DFT results

| crystal | space group | case | method | result |
|---|---|---|---|---|
| orthorhombic perovskite ScYO3 | - | +0.5% uniaxial strain along [100] | DFT (r2SCAN) | maximum first-shell Sc–neighbour separation r_max 2.126 angstrom; mean lateral strain ε_lat -0.164 % |
| Sc4P3S | Cmmm | +1.6% biaxial strain in the (100) plane | DFT (r2SCAN) | maximum first-shell Sc–neighbour separation r_max 2.717 angstrom; (100) out-of-plane strain -0.893 % |